Computed values

r2SCAN+rVV10 predicts that the band of the antisymmetric Si-O stretch of O bonded to C and Si (mixed with the skeletal bend at Si bonded to C and three O; 2 modes per cell) at the reacting site after the step O-H* + Si(nPr)(OMe)3 → O-Si(nPr)(OMe)2* + MeOH on low-cristobalite SiO₂(101) (single-silanol coverage: 4.9 nm⁻²) (1.6 nm² per periodic cell) (remark: the product may have lower forms) has an average length of the bonds undergoing the stretching vibration of 1.642 angstrom, a longitudinal Cartesian force constant between the bonded atoms of 23.5 eV/Å² and a relative weight of the specified vibration in the band of 29 %.